First-principles data

According to r2SCAN meta-GGA, Cl occupying the oxygen site in amorphous 1:1:4 In-Ga-Zn oxide (charge -1, as a chloride ion, with two electrons trapped near it, with Cl bonded to Zn at 2.32 Å, Ga at 2.38 Å, Zn at 2.60 Å) (remark: a learned potential made the glass) has a highest harmonic frequency from a partial Hessian of the defect atoms only of 284 cm-1 and a Bader charge on that Cl atom of -0.67 e.